Simulation summary

Compound	System	Theory	Remark	Activation barrier from the adsorbed reactant [eV]
reaction CoCp(CO)2* → Co(cyclo[CCHCHCHCH])(CO)2* + H* on Si-terminated CoSi2(111) precovered with 1.3 Co(Cp) per nm²	1.49 nm² surface supercell	rev-vdW-DF2	this method missed its lab check on clean surfaces' barriers; an adsorbed state may be short-lived	0.74